Simulation summary

1. chromium(II) phosphate (C2): r2SCAN+U density 3.88 g/cm³, energy above competing phases 85 meV/atom
2. BrClZr (Pnma): r2SCAN+rVV10 formation energy -1.75 eV/atom
3. Bi3HgMg2Rb3 (Cmme): r2SCAN+rVV10 density 5.93 g/cm³, energy above competing phases 30 meV/atom, cohesive energy 2.12 eV/atom
4. CsRbO (F-43m), compare: mixture: LDA theoretical band gap in LDA 1.73 eV
5. AgI2Na (R-3m): HSE06 theoretical band gap 3.34 eV
6. O3Rb2Sn2 (R-3m): r2SCAN density 4.62 g/cm³, energy above competing phases -70 meV/atom
7. Ga2SbAs (I-42d): HSE06 theoretical least direct gap 1.07 eV; vs measured: GaAs0.5Sb0.5 (alloy, F-43m): band gap = 0.81 eV
8. NiCuAl2 (P4/mmm): r2SCAN net magnetic moment 0.00 μB/atom
9. PaRbS3 (Cmcm): HSE06 theoretical band gap 2.55 eV
10. H6Mn2Y (F-43m): r2SCAN largest atomic moment 4.17 μB, magnetisation 0.00 T
11. BFe2Mn2 (Pbcm): r2SCAN formation energy -0.06 eV/atom
12. Fe3NiO6 (R3): r2SCAN+U (remark: the magnetic order is undecided) net magnetic moment 0.20 μB/atom
13. ThIr5 (P6/mmm), compare: mixture: PBE against the same mixture energy in PBE above the mixture of its competing phases 32 meV per atom
14. GeHgO6Te (P312): r2SCANh net magnetic moment 0.00 μB/atom
15. BaRh5Sb3 (Cmcm): r2SCAN net magnetic moment 0.00 μB/atom
16. akimotoite (MgSiO3) (R-3): DD-r2SCANH theoretical band gap 10.26 eV; vs measured: MgSiO3 (enstatite, Pbca): band gap = 8.8 eV (300 K, normal-incidence specular reflectance)
17. CaF7Rh (P-1): r2SCAN (remark: the magnetic order is undecided) largest atomic moment 0.95 μB, magnetisation 0.19 T, lead of parallel spins over the best other order 0.0 meV per magnetic atom
18. Mn(N3)2 (P-3m1): PBE density 2.21 g/cm³, energy above competing phases 580 meV/atom, cohesive energy 4.59 eV/atom
19. Pb2CdO2Br2 (C2/m): r2SCAN+rVV10 volume 22.9 Å³/atom
20. CsCl-type thallium chloride: a fit to the RPA's screening (on r2SCAN's bands) inverse range of the screening 1.23 Å⁻¹
21. Mn2O4Ra (Cmmm): r2SCAN volume 13.8 Å³/atom
22. AsCs2NiSb (P2_1/m): HSE06 theoretical band gap 1.47 eV
23. BHfLuO5 (C2/c): PBE formation energy -3.04 eV/atom
24. AsPaTe (I4/mmm): r2SCAN+rVV10 formation energy -1.06 eV/atom